Q: What does rev-vdW-DF2//r2SCAN+rVV10 give for the reaction C6H6N* + H2O → aniline + OH* at a full inhibitor layer of aniline (bound by aniline + OH* → C6H6N* + H2O; 4.5 per nm²) on amorphous Al<sub>2</sub>O<sub>3</sub> surface bearing 7.2 OH groups per nm² (simulation cell cross-section 1.11 nm²) (remark: r2SCAN+rVV10 missed its lab check on layers' densities and losses; one patch of a glass that a learned potential made; the slab has a lower form)?
A: The energy of the adsorbed products relative to the separated reactants is -0.61 eV, the ΔE<sub>rxn</sub> (separated reactants → separated products) is -0.22 eV and the energy required to desorb the gaseous product is 0.39 eV.

Q: What does ωB97M-V//ωB97X-D3(BJ) give for the gas-phase dissociative electron attachment e⁻ + CrO2Me2 → CrO2Me + CH3⁻ (remark: not checked against measurements; unsure, as CCSD(T) disagrees; the double hybrid and the other functionals disagree)?
A: The 0 K thermochemical threshold energy is 2.18 eV.

Task: estimate the r²SCAN result for an O atom (bonded to 2 In and 1 Ga at 1.84 to 2.19 Å) in a-InGaZnO<sub>4</sub> (cooling rate 270 K/ps) (quenched, defect-free, sample ID 3) (remark: such values missed their lab check; a learned potential made the glass).
Answer: ¹⁷O C_Q 4.14 MHz and asymmetry η<sub>Q</sub> of the quadrupole coupling tensor 0.36

Task: estimate the GGA-PBEsol result for Pt<sub>5</sub>TlAs (P4/mmm) (crystal structure from r2SCAN).
Answer: product of bulk resistivity and electron mean free path for current along a, with constant mean free path 41.3 ×10⁻¹⁶ Ω m², ρλ along the c axis at constant λ 28.3 ×10⁻¹⁶ Ω m² and ρ×λ figure of merit (constant mean free path, from the isotropic average of the conductivity tensor) 35.8 ×10⁻¹⁶ Ω m²

Q: What does transition-state theory on HSE06-D3(BJ)//r2SCAN+rVV10 give for the reaction AsH3(g) → AsH2* + H* (dissociative adsorption) at the two atoms of one dimer (bare Si and bare Si) on clean Si(001)-2x1 with its in-plane lattice constant changed by −1.5% (periodic surface cell, 2.29 nm²) (remark: r2SCAN+rVV10 missed its lab check on barriers)?
A: The base-10 logarithm of the per-site rate (s⁻¹, per free site) of barrier crossing from the gas at 1 Torr and 1000 °C is 4.5, the log10 of the rate coefficient in s⁻¹ for crossing the barrier out of the adsorbed state at 400 °C is 7.9, the log10 of the rate coefficient in s⁻¹ for crossing the barrier out of the adsorbed state at 600 °C is 9.0, the log10 of the rate coefficient in s⁻¹ for crossing the barrier out of the adsorbed state at 800 °C is 9.7 and the log10 of the rate coefficient in s⁻¹ for crossing the barrier out of the adsorbed state at 1000 °C is 10.2.

Q: What does HSE06 ΔSCF on r2SCAN geometries give for the H interstitial in h-boron nitride (P6<sub>3</sub>/mmc) (at the measured lattice, charge -1, atom: N with 3 B at 1.42 to 1.54 Å, 2.2 Å from the defect) (remark: such values missed their lab check)?
A: The ΔE<sub>B</sub>(N 1s) relative to the perfect crystal is -1.99 eV.

Q: What does DD-PBE0 give for a-In-Ga-Zn-O (In:Ga:Zn = 4:1:1) containing an O_i defect (at a site where it rests at charge 0 as a peroxide ion, with O bonded to Ga at 1.89 Å, In at 2.26 Å, and O bonded to Zn at 1.98 Å, In at 2.21 Å, Ga at 2.21 Å, Fermi level at the conduction band minimum, against ½O2) (remark: a learned potential made the glass; not checked against measurements, and a related check on crystals missed; a single hole may be bound too weakly; one site in one model; includes a lasting rearrangement of the glass)?
A: The E^f (q = -1) is -0.27 eV.

Task: estimate the r2SCAN + transition-state theory result for amorphous Ga<sub>2</sub>O<sub>3</sub> with an O vacancy (structure 6, 180 atoms per cell) (remark: a learned potential made the glass; not checked against measurements; corrected for the glass's own relaxation).
Answer: log10 D<sub>eff</sub> [cm²/s] (T = 100 °C, E<sub>F</sub> = CBM, trapping at q = 0) -26.3, log10 D<sub>eff</sub> [cm²/s] (T = 200 °C, E<sub>F</sub> = CBM, trapping at q = 0) -21.0, log10 D<sub>eff</sub> [cm²/s] (T = 300 °C, E<sub>F</sub> = CBM, trapping at q = 0) -17.6 and log10 D<sub>eff</sub> [cm²/s] (T = 400 °C, E<sub>F</sub> = CBM, trapping at q = 0) -15.2

Task: estimate the r²SCAN result for the O interstitial in cubic aluminium phosphide.
Answer: nearest-neighbour O–Al distance, charge state -2 1.96 angstrom

Task: estimate the HSE result for an O vacancy near the interface of amorphous HfO2 on amorphous In3GaZn2O8 (2.9 Å into the amorphous In3GaZn2O8 from interface 1, at a site bonded to 2 Ga + 2 In) (remark: one site in one model; one charge is only metastable; the glass itself may hold the carrier; includes a wider rearrangement of the stack; not converged with the cell's size; a lower structure may be missing; this method missed its lab check).
Answer: +2/0 CTL referenced to the VBM of amorphous In<sub>3</sub>GaZn<sub>2</sub>O<sub>8</sub> 2.60 eV, E<sub>C</sub> − E<sub>t</sub> (+2/0, a-In<sub>3</sub>GaZn<sub>2</sub>O<sub>8</sub>) -0.34 eV, +2/0 CTL referenced to the VBM of amorphous HfO<sub>2</sub> 2.90 eV and E<sub>C</sub> − E<sub>t</sub> (+2/0, a-HfO<sub>2</sub>) 2.65 eV

Task: estimate the LC-ωPBE-D3(BJ)/SMD//B3LYP-D4 result for the wet-etch step in which HF(aq) with HCl(aq) cleaves the Si-Si bond of Si(SiH<sub>3</sub>)<sub>2</sub>(OH)-SiH<sub>3</sub> (cluster model of Si) (associative mechanism, 3 additional explicit waters, preformed etchant complex at 1 mol/L) (remark: this method missed its lab check; the change with temperature is unreliable).
Answer: log10 of the per-bond transition state theory rate in s⁻¹ at 80 °C with 1 M preformed etchant complex -8.7

Task: estimate the r2SCAN ΔSCF on HSE06 geometries result for a C atom (bonded to 1 H at 1.09 Å and 3 Si at 1.99 to 2.01 Å; 0.5 Å into the amorphous SiO2 from the interface at the Si face (0001) of 4H-SiC) in a stack of 4H-SiC/SiO<sub>2</sub> heterostructure formed on the polar faces (remark: atoms' shifts narrowly missed their lab check; one small model of the interface; includes this model's interface dipole).
Answer: C 1s core-level shift with respect to the mean binding energy in the 4H-SiC interior 0.44 eV

Task: estimate the r2SCAN+rVV10 result for the reaction Si-CH3 + HCl → Si-Cl + CH4 of one molecule with one Si-CH3 bond in OSG (SiCOH) with one methyl group per Si atom (modeled as Si<sub>22</sub>C<sub>22</sub>O<sub>33</sub>H<sub>66</sub>) (at the saddle point for one representative bond, initial d(Si–C) = 1.84 Å, attacked Si bound to 3 O + 1 C, leaving C to 3 H + 1 Si, initial angles to the bond at C = 111°, 111°, 111°) (remark: the glass is a bond-switching model).
Answer: imaginary frequency (rest of the glass fixed) 239 cm^-1, distance of the departing carbon atom from the attacked silicon atom 2.23 angstrom, Si(attacked)–Cl(molecule) distance 2.78 angstrom, separation between the incoming molecule's Cl and the transferred H 1.89 angstrom and distance between the leaving-group carbon and the transferring hydrogen 1.20 angstrom

Q: What does r²SCAN give for a Zn atom (bonded to 5 O; 3.58 Å from the defect) at an O vacancy holding one H (charge +1; as H on metal; the missing O was bonded to 3 Ga; nearest metals Ga at 1.9 Å, Ga at 2.4 Å, Ga at 2.6 Å, Ga at 3.0 Å and Zn at 3.3 Å) in a-GaZnO (Ga:Zn = 2:1) (remark: not checked against measurements; a learned potential made the glass; includes a lasting rearrangement of the glass; without the cell's charged background, about 0.2 eV higher per unit of positive charge; with the core hole its sign may differ)?
A: The initial-state Zn 1s core-level shift (CLS) from the mean Zn binding energy in the defect-free film is -0.49 eV and the Zn 1s binding energy shift without final-state effects, relative to the same atom in the absence of the defect is -0.30 eV.

Task: estimate the RPBE ΔSCF on r2SCAN+rVV10 geometries result for an O atom (bonded to C, and to Al of the surface; accepting an H bond from O) of intact adsorbed acetylacetone (enol) on bare Al(111) (coverage 0.91 per nm²) (remark: not checked against measurements).
Answer: core-level O 1s binding-energy shift (relative to O bonded to C in gaseous Hacac, after adding the adsorbate-free surface's work function) -1.80 eV

Q: What does r²SCAN give for Al at the Cu(111)/Ta-terminated rock-salt TaN(111) coincidence interface (most energetically favourable site, 1 impurity atom per 0.72 nm², cell matching 13:9, misorientation 13.9°, strain on TaN -2.3%/-2.3%) (remark: an idealized interface, with no sites tried inside the TaN; the partner has distorted)?
A: The solute-to-nearest-Cu distance for the Al solute is 2.42 angstrom, the solute-to-nearest-Ta distance for the Al solute is 2.81 angstrom, the QTAIM charge of the Al solute is 1.46 e and the V<sub>Vor</sub>(Al solute) is 13.0 Å3.

Task: estimate the ωB97M-V/SMD//B3LYP-D4 result for aqueous-phase Si–F bond breaking induced by the OH⁻ ion in SiH(SiH<sub>3</sub>)<sub>2</sub>–F (model cluster for halogen-etched silicon) (1 M etchant, 3 more waters treated explicitly, associative channel) (remark: this method missed its lab check).
Answer: E<sub>elec</sub>(RC) rel. to isolated reactants -29.3 kJ/mol, relative electronic energy of TS1 (Si–O formation and 2 H transfers, separated reactants taken as zero) -28.0 kJ/mol, relative electronic energy of the adduct intermediate (separated reactants set to zero) -92.9 kJ/mol, ΔE(TS2, Si–F cleavage) relative to separated reactants -83.1 kJ/mol and electronic energy of the post-reaction complex with respect to the separated reactants -98.8 kJ/mol

Task: estimate the RPBE//rev-vdW-DF2 result for the reaction Ni(iPr-amd)2(g) + SiH3N(CH3)2(g) → NiSi(s) + 2 CH3CH(CH3)NCHCH3(g) + 2/3 CH2CCH2(g) + CH3NCH2(g) + 2 CH3CN(g) + 11/3 H2(g) (iPr-amd: N,N'-diisopropylacetamidinate) (remark: this method missed its lab check, putting depositions too far uphill).
Answer: reaction energy without zero-point or thermal corrections 2.39 eV, Δ<sub>r</sub>G at 200 °C, p<sub>i</sub> = 1 bar for every gas -3.91 eV, Δ<sub>r</sub>G at 300 °C, p<sub>i</sub> = 1 bar for every gas -5.01 eV and Δ<sub>r</sub>G at 400 °C, p<sub>i</sub> = 1 bar for every gas -6.12 eV

Q: What does rev-vdW-DF2 give for the CH<sub>2</sub>CH<sub>2</sub>CH<sub>2</sub>CH<sub>2</sub>CH<sub>2</sub>CH<sub>2</sub> ring adsorbed on Rh(211)?
A: The ΔZPVE on adsorption is -0.09 eV, the q<sub>Bader</sub>(ads) is 0.04 e, the work function change upon adsorption at one adsorbate per 1.07 nm² is -0.63 eV and the top harmonic vibrational frequency of the adsorbed species is 2971 cm^-1.

Task: estimate the PBEsol (partly with r2SCAN force constants) + T-matrix and Boltzmann transport result for a Sn atom occupying an Al lattice site in zinc-blende aluminium arsenide (F-43m) (q = +1, defect density 1×10²⁰ cm⁻³, without phonon-carrier scattering) (remark: the same calculation in r2SCAN missed its lab check on dopants that give free carriers; the defect's scattering is probably a little low).
Answer: LTC at 300 K with the defect modelled solely by changes in interatomic force constants 61.7 W m-1 K-1

Q: What does B2GP-PLYP-D3(BJ)//ωB97X-D3(BJ) give for the gas-phase dissociative ionization e⁻ + PCl2(NHtBu) → PCl(NHtBu)⁺ + Cl + 2 e⁻ (remark: not checked against measurements)?
A: The 0 K thermochemical threshold energy is 9.91 eV.

Task: estimate the scalar-relativistic r2SCAN result for the B + Os system (two neutral atoms in free space) (lowest state found, a positive value means Os is the positive end of the dipole).
Answer: dipole moment μ at an interatomic distance of 0.2 Å -0.86 D, dipole moment μ at an interatomic distance of 0.25 Å -1.10 D, dipole moment μ at an interatomic distance of 0.3 Å -1.41 D, dipole moment μ at an interatomic distance of 0.35 Å -1.62 D, dipole moment μ at an interatomic distance of 0.4 Å -1.59 D and dipole moment μ at an interatomic distance of 0.45 Å -1.47 D

Task: estimate the ωB97M-V/C-PCM//B3LYP-D4 with no outer waters result for the aqueous equilibrium [SnF5(H2O)]⁻ + F⁻ ⇌ [SnF6]²⁻ + H2O (remark: the same calculation in ωB97M-V/SMD missed its lab check).
Answer: lg K for complex formation at 25 °C 18.1

Q: What does transition-state theory on HSE06-D3(BJ)//r2SCAN+rVV10 (no better than guessing on published processes) give for the initial uptake of HfCl4 after the inhibitor ethanol (100 Pa; a layer with a one-molecule gap in each cell wherever it stays) on Cu2O(100) with 5.6 bridging OH per nm² (a model of copper's native oxide) versus amorphous SiO2 with 4.1 OH per nm² (precursor at 10 Pa) (remark: r2SCAN+rVV10 missed its lab check on sticking probabilities; first steps on ideal surfaces, not a film's selectivity; one patch of a glass that a learned potential made; the limits are for a further step that takes 1 s or no time; the slab has a lower form; this approach missed its lab check on selectivity; uptake on oxidised Cu may be too low)?
A: The lower-bound estimate of the decadic logarithm of the uptake-rate ratio of oxidised Cu to SiO<sub>2</sub> at 150 °C is -1.7, the lower-bound estimate of the decadic logarithm of the uptake-rate ratio of oxidised Cu to SiO<sub>2</sub> at 250 °C is -2.2, the lower-bound estimate of the decadic logarithm of the uptake-rate ratio of oxidised Cu to SiO<sub>2</sub> at 350 °C is -2.5, the upper limit of log10 of the uptake rate on oxidised Cu over that on SiO<sub>2</sub> at 150 °C is 0.0, the upper limit of log10 of the uptake rate on oxidised Cu over that on SiO<sub>2</sub> at 250 °C is 0.0 and the upper limit of log10 of the uptake rate on oxidised Cu over that on SiO<sub>2</sub> at 350 °C is 0.0.

Q: What does LC-ωPBE-D3(BJ)/SMD//B3LYP-D4 give for the aqueous reaction HCl + SiF(NHSiH3)3 → SiFCl(NHSiH3)2 + SiH3(NH2) (undissociated molecules at 1 mol/L in pure water, no explicit solvent) (remark: checked against only a few measurements)?
A: The ΔG<sub>rxn</sub> at 25 °C is -18.0 kJ/mol.

Q: What does PBE0-D3(BJ) give for gaseous ZrCl4(AsH3)?
A: The μ is 3.85 D, the orbital energy of the HOMO is -8.48 eV, the theoretical E<sub>LUMO</sub> − E<sub>HOMO</sub> is 5.95 eV, the zero-point energy (ZPE) is 76.3 kJ/mol, the standard-state entropy at 298 K is 454 J/(mol K) and the ω of the strongest IR band (harmonic) is 406 cm^-1.

Q: What does ωB97M-V with measured sublimation enthalpies and rev-vdW-DF2's formation energy of the solid give for the reaction RuCp2(g) + Al(C2H5)3(g) → RuAl(s) + 2 CpH(g) + 3 C2H4(g) + 1/2 H2(g) (remark: this method missed its lab check)?
A: The enthalpy of reaction at 298 K is 1.41 eV.

Q: What does a collision-limit estimate on r2SCAN-D4//PBE0-D3(BJ) give for the gas-phase reaction AlCl2(OEt) → AlCl2 + OEt (remark: not checked against measurements)?
A: The upper bound on log10(k∞/s⁻¹) at 200 °C is -29.4, the upper bound on log10(k∞/s⁻¹) at 300 °C is -20.9 and the upper bound on log10(k∞/s⁻¹) at 400 °C is -14.9.

Q: What does HSE06 on r2SCAN+rVV10 geometries give for a substrate-free HfO<sub>2</sub> film 6 cation layers thick, cut parallel to the (001) plane of the tetragonal P42/nmc crystal (hkl for a 3.6 × 3.6 × 5.2 Å cell, ε<sub>biax</sub> = -1.5%, bare) (remark: not checked against measurements; the k-mesh can miss a band edge)?
A: The electron affinity measured from the bulk E<sub>C</sub> to the mean of the two surface vacuum levels is 2.82 eV.

Q: What does r²SCAN give for a periodically ordered alloy containing 1 B_Al per 6 Al lattice sites in aluminium nitride (P6<sub>3</sub>mc) (WZ structure, P31m Al<sub>5</sub>BN<sub>6</sub> cell, charge state q = 0, tension ∥ [0001], other σ<sub>ij</sub> = 0)?
A: The transverse strain perpendicular to the loading direction and to [2-1-10] at 1% tensile strain is -0.2 %, the transverse strain perpendicular to the loading direction and to [2-1-10] at 2.5% tensile strain is -0.4 %, the transverse strain perpendicular to the loading direction and to [2-1-10] at 5% tensile strain is -0.8 %, the transverse strain perpendicular to the loading direction and to [2-1-10] at 6.2% tensile strain is -1.0 %, the transverse strain perpendicular to the loading direction and to [2-1-10] at 7.5% tensile strain is -1.1 % and the transverse strain perpendicular to the loading direction and to [2-1-10] at 8.1% tensile strain is -1.2 %.

Q: What does PBE0-D3(BJ)/SMD//B3LYP-D4 with no outer waters and a literature proton hydration energy give for the aqueous equilibrium [Ca(H2PO4)(H2O)7]⁺ ⇌ [Ca(HPO4)(H2O)7] + H⁺ (ligand, in any protonation state: phosphate) (remark: the same calculation in ωB97M-V/SMD missed its lab check; the method's mean absolute error on like measurements is 4.1 log units)?
A: The ionisation constant pKa at 25 °C is 7.4.

Q: What does r2SCAN+rVV10//rev-vdW-DF2 give for BN(C(CH<sub>3</sub>)(NCH<sub>3</sub>))(CH<sub>3</sub>) adsorbed on the Ir(111) surface (remark: the same calculation in rev-vdW-DF2 missed its lab check)?
A: The ΔE<sub>f</sub> [BH<sub>3</sub>(g)/NH<sub>3</sub>(g)/CH<sub>4</sub>(g)/H<sub>2</sub>(g) reference] is 0.59 eV.